Calculated properties

We ran PBE+D3(BJ) on VAsCl (No. 38) (-2.4% uniaxial strain along [001]) and found that its maximum distance from Cl to its first-shell neighbors is 2.391 Å and its mean lateral strain ε_lat is 1.130 %.

When manganese(II) chloride (MnCl2) (No. 12) (-1.2% biaxial strain in the (001) plane) is calculated with rev-vdW-DF2, the maximum distance from Cl to its first-shell neighbors is 2.520 Å and the strain perpendicular to the (001) plane is 0.926 %.

When aluminum chloride (AlCl3) (No. 12) (+2.4% biaxial strain in the (001) plane) is calculated with PBE+D3(BJ), the maximum distance from Cl to its first-shell neighbors is 2.350 Å and the strain perpendicular to the (001) plane is -0.599 %.

When As4P3Cl3 (No. 7) (+0.75% biaxial strain in the (001) plane) is calculated with PBE+D3(BJ), the maximum distance from Cl to its first-shell neighbors is 2.338 Å.

We ran DFT (PBE) on CsO3Cl (No. 31) (+4.5% biaxial strain in the (100) plane) and found that its maximum distance from Cl to its first-shell neighbors is 1.514 Å and its strain perpendicular to the (100) plane is -3.115 %.

When Rb2FCl (No. 28) (-1.5% uniaxial strain along [100]) is calculated with DFT (PBE), the maximum distance from Cl to its first-shell neighbors is 3.333 Å and the mean lateral strain ε_lat is 0.367 %.

We ran r2SCAN meta-GGA on Cs4As3Cl3 (No. 8) (+1% biaxial strain in the (001) plane) and found that its maximum distance from Cl to its first-shell neighbors is 3.660 Å.

We ran r2SCAN+rVV10 on Re2O4Cl5 (P1) and found that its maximum distance from Cl to its first-shell neighbors is 2.303 Å.

We ran r2SCAN meta-GGA on Cs2Tl2Br3Cl3 (Fmm2) (-1.6% uniaxial strain along [010]) and found that its maximum distance from Cl to its first-shell neighbors is 2.983 Å and its mean lateral strain ε_lat is 0.305 %.

We ran DFT (PBE) on CuGaAsCl (No. 9) (+0.75% uniaxial strain along [010]) and found that its maximum distance from Cl to its first-shell neighbors is 2.616 Å and its mean lateral strain ε_lat is -0.252 %.

We ran r2SCAN+D3(BJ) on SnCl4 (P2/c) (+2.4% biaxial strain in the (001) plane) and found that its maximum distance from Cl to its first-shell neighbors is 2.603 Å and its strain perpendicular to the (001) plane is -1.039 %.

We ran DFT-LDA on Cs2Pb2Cl3Br3 (No. 8) (+1.6% biaxial strain in the (100) plane) and found that its maximum distance from Cl to its first-shell neighbors is 2.849 Å and its strain perpendicular to the (100) plane is -1.784 %.

We ran PBE+D3(BJ) on In4P3Cl3 (P-1) and found that its maximum distance from Cl to its first-shell neighbors is 2.860 Å.

We ran DFT (PBE) on Sc2PBr2Cl (Pmmm) (+1% biaxial strain in the (010) plane) and found that its maximum distance from Cl to its first-shell neighbors is 2.616 Å and its strain perpendicular to the (010) plane is -0.268 %.

When La2NCl3 (No. 72) is calculated with DFT (PBEsol), the maximum distance from Cl to its first-shell neighbors is 3.729 Å.

When Cs2AuInCl6 (No. 31) (at 2 GPa) is calculated with DFT (PBE), the maximum distance from Cl to its first-shell neighbors is 2.716 Å and the volumetric change is -12.98 %.

When NiZnN2Cl2 (No. 38) is calculated with rev-vdW-DF2, the maximum distance from Cl to its first-shell neighbors is 2.309 Å.

We ran PBE+D3(BJ) on SiAsCl (No. 46) (at 1.5 GPa) and found that its maximum distance from Cl to its first-shell neighbors is 2.346 Å and its volumetric change is -9.704 %.

When Li3AgCl3Br (No. 107) (+2% uniaxial strain along [110]) is calculated with DFT (PBE) (remark: doubtful), the maximum distance from Cl to its first-shell neighbors is 2.770 Å.

When Zr2Br5Cl3 (P1) (+2.4% biaxial strain in the (010) plane) is calculated with PBE+D3(BJ), the maximum distance from Cl to its first-shell neighbors is 2.684 Å and the strain perpendicular to the (010) plane is -0.875 %.

When CaMgCl4 (C2/m) (-1% uniaxial strain along [010]) is calculated with PBE+D3(BJ), the maximum distance from Cl to its first-shell neighbors is 2.740 Å and the mean lateral strain ε_lat is 0.279 %.

When hafnium tetrachloride (HfCl4) (No. 13) (+0.75% biaxial strain in the (001) plane) is calculated with PBE+D3(BJ), the maximum distance from Cl to its first-shell neighbors is 2.649 Å and the strain perpendicular to the (001) plane is -0.372 %.

When Li5AgCl6 (No. 12) (+1% biaxial strain in the (010) plane) is calculated with DFT-LDA, the maximum distance from Cl to its first-shell neighbors is 2.659 Å and the strain perpendicular to the (010) plane is -0.794 %.

When ScTaSb2Cl2 (No. 10) (at 4 GPa) is calculated with PBE+D3(BJ), the maximum distance from Cl to its first-shell neighbors is 2.528 Å and the volumetric change is -7.671 %.